First-principles data

DFT-PBEsol run on hexagonal AuCaAs [P-6m2], +2.4% [1-100] uniaxial strain, lateral dimensions fixed finished: reflectance at 589 nm = 46.67 %, refractive index at 589 nm = 3.676, extinction coefficient at 589 nm = 2.389, refractive index at 193 nm = 1.437, extinction coefficient at 193 nm = 1.905